DFT results

the reaction Cu(hfac)(cod)* → Cu(cod)* + hfac* on Cu(111), cod: 1,5-cyclooctadiene, hfac: hexafluoroacetylacetonate by harmonic transition-state theory on RPBE//rev-vdW-DF2 (remark: a lower minimum than the products' lies just after the saddle; no saddle was found on the path) -> log10 k$_{b}$ (s⁻¹ per site, unit coverages) at 300 °C 3.1
the gas-phase ligand exchange NiCl2 + Si2H6 → NiHCl + SiH3SiH2Cl by r2SCAN-D4//ωB97X-D3(BJ) (remark: not checked against measurements) -> Δ$_{r}$H(298 K) 73.3 kJ mol⁻¹
SiC (silicon carbide) (P6$_{3}$mc), interstitial H at the core of the basal 30° Shockley partial dislocation with Si core atoms, 4H polytype, Burgers vector 1/3⟨1-100⟩, line along ⟨11-20⟩, glide plane (0001), core structure: glide set, with its core atoms paired along the line, one defect per 12.3 Å of line by HSE06 on r2SCAN geometries (remark: not checked against measurements) -> most stable charge state at the dislocation core with the Fermi level at mid-gap 1 e, stable q (bulk site, E$_{F}$ − E$_{V}$ = E$_{g}$/2) 1 e, core-site defect level (+1/-1) above bulk E$_{v}$ 2.34 eV, (+1/-1) transition level above the bulk valence band maximum for the defect in bulk material 1.77 eV
an O vacancy with added 2 F near the interface of amorphous SiO2 on amorphous InGaZnO4, 1.6 Å into the amorphous SiO2 from interface 1 by r2SCAN (remark: one site in one model; not checked against measurements) -> ΔE of the passivation reaction with F$_{2}$ molecules as reference, E$_{F}$ = midgap of a-InGaZnO$_{4}$ (ΔE < 0 exothermic) -5.98 eV, passivation energy, 2 HF in and H$_{2}$ out, exothermic < 0, Fermi level at amorphous InGaZnO$_{4}$ mid-gap -0.34 eV